With WC, we obtain for Pb7GaSn [P312] a calculated band gap of 0.00 eV.
With PET-OMat-S (machine-learned potential), we obtain for VMnCoSi [F-43m] a shear modulus (Hill average) of 74.74 GPa, a Young's modulus (Hill average) of 201.2 GPa, an elastic constant C11 of 269.6 GPa, an elastic constant C12 of 190.9 GPa, an elastic constant C44 of 114.7 GPa and a Poisson's ratio (Hill average) of 0.346.
Calculations on a (11-20)-oriented ScAlN2 surface [P3m1] (slab thickness = 6.6 Å) with DFT-r2SCAN yield a surface energy of 1.62 J/m².
Calculations on a (100)-oriented film of MgZrSb (thickness ≈ 11 Å, indices referred to the ordered cell) with DFT-r2SCAN yield a calculated band gap of 0.00 eV.